Crystal & System & Method & Remark & Result \\
\hline
amorphous ternary oxide containing indium and zinc in a mole ratio of 1 to 3 & Zn atom (bonded to 4 O; 3.36 Å from the defect) at interstitial H (charge -1; as H on metal; nearest metals In at 1.8 Å, Zn at 2.5 Å, Zn at 2.6 Å, Zn at 2.7 Å and Zn at 3.2 Å) & r²SCAN & such values missed their lab check; a learned potential made the glass; usually not the lowest form at this charge & zinc-67 quadrupolar coupling C_Q -15.7 MHz; quadrupole asymmetry parameter η 0.27 \\
amorphous ternary oxide containing indium and zinc in a mole ratio of 1 to 2 & Zn atom (bonded to 4 O; 3.77 Å from the defect) at interstitial H (charge +1; as a hydroxyl; nearest metals Zn at 2.3 Å, Zn at 2.4 Å, In at 2.5 Å, Zn at 2.5 Å and Zn at 2.6 Å) & HSE06 on r2SCAN geometries & such values missed their lab check; a learned potential made the glass & zinc-67 quadrupolar coupling C_Q 31.9 MHz \\
amorphous In-Ga-Zn oxide (In:Ga:Zn = 2:1:3) & Zn atom (neighbours O at 1.97, 1.99 and 2.06 Å; H at 1.63 Å; nearest metal Zn at 2.81 Å; 1.63 Å from the defect) at interstitial H (charge -1; as H on metal; nearest metals Zn at 1.6 Å, Zn at 1.7 Å, Zn at 2.8 Å, Zn at 2.8 Å and Ga at 3.0 Å) & r²SCAN & such values missed their lab check; a learned potential made the glass; usually not the lowest form at this charge & zinc-67 quadrupolar coupling C_Q 14.7 MHz; quadrupole asymmetry parameter η 0.06 \\
amorphous indium gallium zinc oxide with an atomic ratio of In:Ga:Zn = 1:1:2 & Zn atom (bonded to 4 O; 3.62 Å from the defect) at interstitial H (charge +1; as a hydroxyl; nearest metals Zn at 2.3 Å, Zn at 2.4 Å, Ga at 2.8 Å, Zn at 3.1 Å and Ga at 3.2 Å) & r²SCAN & such values missed their lab check; a learned potential made the glass & zinc-67 quadrupolar coupling C_Q -15.6 MHz; quadrupole asymmetry parameter η 0.77 \\